First-principles data

When gaseous Ni(N2) (name: (dinitrogen)nickel) is calculated with ωB97X-D3(BJ), the harmonic wavenumber (mode 1 of 4 in ascending order) is 297 cm-1, the harmonic wavenumber (mode 2 of 4 in ascending order) is 299 cm-1, the harmonic wavenumber (mode 3 of 4 in ascending order) is 525 cm-1 and the harmonic wavenumber (mode 4 of 4 in ascending order) is 2354 cm-1. When the PdF + O⁻ channel of DEA to gaseous PdOF is calculated with r²SCAN-D4//ωB97X-D3(BJ) (remark: not checked against measurements), the thermochemical threshold energy at 0 K is 2.06 eV. We ran rev-vdW-DF2//r²SCAN+rVV10 on the reaction Si3H8(g) + H* → SiH3* + Si2H6(g) (exchange with a surface group; the molecule's Si atom gives one of its own H atoms to the leaving group, and takes the surface's) at a surface Si atom that is rebonded to a step on H-covered Si(001)-2×1 with rebonded SB steps (4.73 nm² cell) (remark: not checked against measurements) and found that its adsorption energy before reaction (negative if bound) is -0.47 eV, its reaction energy (from the separated reactants to the separated products) is -0.26 eV, its reaction energy (from the separated reactants to the adsorbed products, before desorption) is -0.59 eV and its desorption energy of the gaseous product is 0.33 eV. We ran HSE06 on r²SCAN geometries on an O atom (bonded to 1 In, 1 Ga and 1 Zn; 3.61 Å from the defect) at an O vacancy holding two H (charge 0; as two H on metals; the missing O was bonded to 3 In; nearest metals In at 2.1 Å, In at 2.1 Å, In at 2.1 Å, Ga at 3.2 Å and Zn at 3.7 Å) in amorphous In-Ga-Zn oxide (In:Ga:Zn = 1:2:1) (remark: such values missed their lab check; a learned potential made the glass; the sign means little, as η is near 1) and found that its quadrupole coupling C_Q of ¹⁷O is 4.22 MHz. When an ordered monolayer of the phosphonic acid C11H25O3P (R-PO(OH)2 → RPO3H* + H*, R = undecyl, H* on a surface anion) on clean (0001) facet of α-phase Al$_2$O$_3$ is calculated with r²SCAN+rVV10 on rev-vdW-DF2 geometries (remark: this kind of calculation missed its lab check; at one density or more, protons moved, so the layer isn't quite the equation's product; at one density or more, includes a rearrangement of the surface), the packing density with the lowest energy per molecule (out of 2.56, 3.41 and 5.11) is 2.56 molecules/nm². We ran r²SCAN-D4//PBE0-D3(BJ) on the gas-phase reaction Sn(tfac)2 → Sn(tfac) + tfac (tfac: trifluoroacetylacetonato) (remark: not checked against measurements) and found that its bond dissociation enthalpy at 298 K is 364.9 kJ/mol. We ran PBEsol on Ru on Ta's site next to a vacancy of Ta in Ta in Im-3m (in the lowest form on its migration path) (remark: this method missed its lab check) and found that its relaxation volume is -13.1 Å³. When the reaction B-O + HF → B-F + H-O of one molecule with one B-O bond in BSG dielectric containing four boron atoms per 15 silicon atoms (represented by Si$_{30}$B$_8$O$_{72}$) (at one 1.36 Å bond picked as typical, with the attacked B bonded to 3 O, and the leaving O to 1 B and 1 Si at an angle of 145° to the bond) is calculated with r²SCAN+rVV10 (remark: this method missed its lab check on reaction energies; the glass is a bond-switching model; the attacked bond doesn't fully break), the free energy of reaction (each gas at 1 bar, 25 °C) is 0.34 eV, the free energy of reaction (each gas at 1 bar, 400 °C) is 0.93 eV and the free energy of reaction (each gas at 1 bar, 900 °C) is 1.68 eV. When an O atom (bonded to 2 In and 2 Zn; 1.88 Å from the defect) at an O vacancy (charge +2; the missing O was bonded to 3 In and 1 Zn; nearest metals Zn at 1.9 Å, In at 2.1 Å, In at 2.4 Å, In at 2.9 Å and In at 3.3 Å) in a-In-Zn-O (cation ratio In:Zn = 2:1) is calculated with r2SCAN (remark: not checked against measurements; a learned potential made the glass; includes a lasting rearrangement of the glass; without the cell's charged background, about 0.2 eV higher per unit of positive charge; with the core hole its sign may differ), the initial-state O 1s binding-energy shift (relative to its element's mean in the defect-free film) is 0.03 eV and the initial-state O 1s binding-energy shift (relative to the same atom without the defect) is 0.21 eV. We ran HSE06 ΔSCF on r²SCAN+rVV10 geometries on a C atom (in C8H13HfO; bonded to 3 H and C) of the adsorbed product of the step O-H* + Hf(MeCp)2Me(OMe) → O-Hf(MeCp)Me(OMe)* + MeCpH on hydroxylated monoclinic HfO$_2$ (-111) facet with 2.3 terminal OH and 2.3 μ-OH groups per nm² (coverage 0.76 per nm²) (remark: not checked against measurements; the product may have lower forms) and found that its core-level C 1s binding-energy shift (relative to C bonded to 3 H and C in gaseous Hf(MeCp)2Me(OMe)) is -0.26 eV. We ran rev-vdW-DF2 on HCN adsorbed on Ru(0001) (remark: this method missed its lab check on binding energies) and found that its harmonic free energy of adsorption at 10 Pa (200 °C) is -0.83 eV, its harmonic free energy of adsorption at 10 Pa (300 °C) is -0.58 eV and its harmonic free energy of adsorption at 10 Pa (400 °C) is -0.32 eV. When the (21-31) twin boundary of hexagonal close-packed Re is calculated with RPBE (remark: not checked against measurements), the work of separation is 4.68 J/m². When PF$_3$-covered Mo(110) (1.12 nm² cell) is calculated with rev-vdW-DF2, the mean adsorption energy per adsorbate (negative if bound) (6.2 per nm²) is -1.24 eV. We ran DD-PBE0 on F on O's site in amorphous Ga-Zn oxide (Ga:Zn = 1:1) (at an O site originally bonded to Ga at 1.80 Å, Ga at 1.83 Å, Zn at 1.95 Å) (remark: a learned potential made the glass; not checked against measurements; one site in one model) and found that its transition level below conduction band (+1/-1) is 0.06 eV. When an isolated Tc⁰–La⁰ atom pair (lowest electronic state found, spin-unrestricted) is calculated with scalar-relativistic r²SCAN, the expectation value of S² (0.8 Å apart) is 2.01, the expectation value of S² (0.9 Å apart) is 0.75, the expectation value of S² (1 Å apart) is 0.00, the expectation value of S² (1.1 Å apart) is 0.00, the expectation value of S² (1.2 Å apart) is 0.00 and the expectation value of S² (1.3 Å apart) is 0.00. When perovskite-structured CaTiO$_3$ ((001) film at -2% biaxial strain, space group Pm, pseudocubic axes a ≤ b) is calculated with LDA (remark: the same calculation in PBEsol on the r2SCAN+rVV10 structure missed its lab check), the optical permittivity along a is 6.27, the optical permittivity along b is 6.26 and the optical permittivity along c is 6.06. When Ge on Si's site next to a vacancy of O in alpha-quartz SiO2 in P3221 (charge -1, spin 1/2, about C1 symmetry, nucleus: Si with 3 O at 1.64 to 1.66 Å and 1 Ge at 2.62 Å, 2.62 Å from the atom with the most spin) is calculated with DD-PBE0 on HSE06 geometries (remark: a lower, rearranged state exists), the net spin on the atom (in its Voronoi cell) is 0.339 electrons. We ran HSE06 on r²SCAN geometries on an O atom (bonded to 3 In and 1 Ga; 3.56 Å from the defect) at interstitial H (charge -1; as H on metal; nearest metals In at 1.8 Å, Ga at 1.8 Å, In at 3.1 Å, Ga at 3.1 Å and In at 3.4 Å) in amorphous mixed oxide of indium, gallium and zinc in the atomic proportions 3:1:1 (remark: such values missed their lab check; a learned potential made the glass; usually not the lowest form at this charge) and found that its quadrupole coupling C_Q of ¹⁷O is 2.98 MHz. When the reaction WFCl$_5$⁺(g) → WFCl$_4$(g) + Cl⁺(g) is calculated with ωB97M-V//ωB97X-D3(BJ) (remark: not checked against measurements), the dissociation energy at 0 K is 4.69 eV. When a Si substitutional on Hf in HfZrO$_4$ in P-1 (an ordered alloy) is calculated with r2SCAN, the Bader charge of the Si atom (defect charge +4) is 3.31 e, the Bader charge of the Si atom (defect charge +3) is 3.31 e, the Bader charge of the Si atom (defect charge +2) is 3.31 e, the Bader charge of the Si atom (defect charge 0) is 3.27 e, the Bader charge of the Si atom (defect charge -1) is 2.50 e and the Bader charge of the Si atom (defect charge -2) is 1.89 e. When O segregant at the Ta-terminated Ir(111)/WC-type TaN(0001) coincidence interface (most stable interstitial site, one solute atom per 1.02 nm², matched at 16:13 surface cells, rotated by 13.9°, TaN strained by 2.7% and 2.7%) is calculated with r2SCAN (remark: not checked against measurements; an idealized interface, with no sites tried inside the TaN), the segregation energy from a substitutional site in bulk Ir (negative if bound) is -4.53 eV. When a Mg interstitial defect in ZnTe in F-43m is calculated with r²SCAN+rVV10 with HSE06 band edges (remark: a lower state may be missing), the highest stable charge is 2 e. We ran HSE06 on O_i in a-In-Zn-O (In:Zn = 5:1) (at a site where it rests at charge 0 as a peroxide ion, with O bonded to In at 2.26 Å, In at 2.33 Å, and O bonded to Zn at 2.06 Å, In at 2.29 Å, In at 2.36 Å) (remark: a learned potential made the glass; not checked against measurements, and a related check on crystals missed; a single hole may be bound too weakly; one site in one model) and found that its effective correlation energy U is -0.70 eV. When adsorbed SiH$_2$SiH$_2$ on the Ni-terminated (100) surface of δ-Ni$_2$Si (axis convention b < a < c) is calculated with r²SCAN+rVV10//rev-vdW-DF2 (remark: the same calculation in rev-vdW-DF2 missed its lab check), the formation energy (against SiH4(g) and H2(g)) is -2.80 eV.